| Crystal | Symmetry | Functional | Result |
|---|---|---|---|
| intermetallic Pd4Au | No. 69 | PET-OMAD-S (machine-learned potential) | highest zone-centre vibration of the computed cell 217.2 cm⁻¹ |
| KNaCs2Se2 | P4mm | r2SCAN+D3(BJ) | mean electron mass 0.38 m_e |
| CsAuAlF6 | C2 | DFT (PBEsol) | density of states within about 0.2 eV of the Fermi level 0.608 states/eV per atom |
| BeInAlTe3Se | No. 1 | DFT (PBEsol) | energy of formation -0.42 eV/atom |